Calculated properties

[RPBE//r2SCAN+rVV10] clean Si(001)-2×1, with its top layer of Sb, reaction Sn (adatom) + Sb (top layer) → Sn (top layer) + Sb (adatom) (incorporation of an adatom), A_cell = 2.36 nm² (remark: not checked against measurements; includes a rearrangement of the surface): incorporation energy (negative if favourable) = 0.62 eV
[rev-vdW-DF2] elementary step *AlI → *Al + *I on Cu(111) (remark: this method missed its lab check; an earlier saddle may be higher): activation energy from the adsorbed reactant = 0.27 eV, Ea,app (from the gas-phase reactant) = -1.95 eV